| compound | space group | system | method | remark | largest atomic magnetic moment [μB] | lowest atomic magnetic moment (negative if opposed to the largest) [μB] | net sum of the atomic magnetic moments (per 18-atom cell) [μB] |
|---|---|---|---|---|---|---|---|
| cobalt metal | P6<sub>3</sub>/mmc | free-standing wire, 0.98 nm across and running along [2-1-10],, 18-atom repeat unit | r²SCAN on rescaled PBEsol geometries | a lower magnetic state may have been missed | 1.97 | 1.74 | 33.73 |